- YHOS in P2$_1$/m, (0 1 0) slab, 5.8 Å thick layer: PBEsol electron affinity 2.3 eV
- LaY$_3$S$_6$ in P2$_1$/m, (0 1 0) slab, 7.9 Å thick layer: LDA electron affinity 3.9 eV